Formula & Symmetry & Case & Method & Remark & Result \\
\hline
AlMnSi & Pnma & neutral Al vacancy defect, 24 atoms per supercell & GGA-PBEsol & doubtful: the cell isn't fully relaxed & net μ_spin per cell 2.875 μ_B; maximum spin magnetic moment on a single atom 0.595 μ_B \\
Pb5S3Se2 & C2/m & (110) surface, 8.0 Å film & LDA & doubtful: it includes the strain energy of another functional's geometry & surface energy 0.52 J/m² \\
(10-10)-oriented MoSiTi surface & P-62m & 11.9 Å thick film & r²SCAN & - & surface energy 2.47 J/m² \\
Y5S6 & C2/m & (010) surface, 11.5 Å film & MACE-MPA-0 (machine-learned potential) & - & surface energy 1.24 J/m² \\
AuTaS3 & Cmcm & - & GGA-PBEsol & - & N(E) within ~0.4 eV of EF 0.072 states/eV per atom \\
HfTa2Ge2 & P4/mbm & - & r²SCAN & - & formation enthalpy -0.47 eV/atom \\
PdTa & P4/nmm & - & MS1 & - & N(E) within ~0.2 eV of EF 0.504 states/eV per atom; ⟨vF⟩ 5.119 10⁵ m/s \\
O8Sn3Sr2 & C2/m & - & GGA-PBEsol & - & median optical transition energy 8.597 eV \\
MoPt2Si3 & Pmc21 & - & GGA-PBEsol & - & N(E) within ~0.4 eV of EF 0.206 states/eV per atom \\
Cu5Sb & C2/m & Bi at the Sb position, substituted fraction x = 1/6 & BEEF-vdW & - & N(E) within ~0.4 eV of EF 0.275 states/eV per atom \\
SrAcFeO4 & I4mm & Zn substituting for Fe, 1 in 5 & HSE12s & - & net μ_spin per cell 19 μ_B; maximum spin magnetic moment on a single atom 4.076 μ_B \\
GdPPt & P-6m2 & - & HSE & - & calculated bandgap energy 0.00 eV \\
TiNbCAs & P-6m2 & (11-20) surface, 4.9 Å film & GGA-PBEsol & - & surface energy 2.44 J/m² \\
Cd3S4Zn & Pm & neutral Cu at an interstitial site, 32 atoms per supercell & r²SCAN & - & largest displacement of a host atom 0.106 Å \\
(100)-oriented HfIn3Pd4 surface & I4/mmm & 4.6 Å thick film & HSE & - & calculated bandgap energy 0.00 eV \\
Ga2Si2O7 & P21/c & - & GW (G0W0@HSE06) & - & calculated widest band gap in the vicinity of the Fermi level 7.220 eV; calculated ε(lowest unoccupied) − ε(highest occupied) 7.220 eV \\
Pd9Sb2Ta & P4/mmm & neutral antisite Ta on the Pd sublattice (site 4 of 4), 24-atom cell, μi = μi(pure element) & r2SCAN+SOC & doubtful: it includes the strain energy of another functional's geometry & formation energy E_f 0.81 eV \\
(010)-oriented BaCs2I4 surface & C2/m & 12.7 Å thick film & r²SCAN & - & surface energy 0.23 J/m² \\
PbTi2SnO6 & Amm2 & neutral Sn interstitial, 30-atom cell, from the pure elements & HSE & doubtful: it includes the strain energy of another functional's geometry & formation energy E_f 6.41 eV \\
Co3Ga2Zn & P4/mmm & - & HSE & - & mean atomic volume 11.5 Å³ per atom \\
(100)-oriented Ga2LaPdPt surface & P4/nmm & 6.5 Å thick film & mBEEF & - & calculated bandgap energy 0.00 eV \\
(110)-oriented FeMn2 surface & C2/m & 11.7 Å thick film & SOGGA & doubtful & net magnetic moment μ 0.12 μB per atom \\
SnZnGe2O6 & C2/c & - & GGA-PBEsol & - & formation enthalpy -1.51 eV/atom \\
(001)-oriented I3Tl surface & Pnma & 19.1 Å thick film & r²SCAN & - & electron affinity χ 4.51 eV \\